crystal; functional; remark; reaction energy without zero-point or thermal corrections [eV]; Δ_rG at 200 °C, p_i = 1 bar for every gas [eV]; Δ_rG at 300 °C, p_i = 1 bar for every gas [eV]; Δ_rG at 400 °C, p_i = 1 bar for every gas [eV]
deposition of solid Mo from gaseous MoCl₄ and HI by MoCl₄ + 4 HI → Mo + 2 I2 + 4 HCl, with all other species gaseous; optB88-vdW//rev-vdW-DF2; this method missed its lab check, putting depositions too far uphill; 0.71; 0.38; 0.30; 0.21